When P at the Σ9 (221)[1-10] symmetric tilt grain boundary in fcc Cu (most stable site, one solute atom per 0.77 nm²) is calculated with DFT (r2SCAN), the minimum P-Cu distance from the solute is 2.30 Å, the Bader charge of the P solute is -0.60 e and the P solute Voronoi volume is 11.2 Å^3.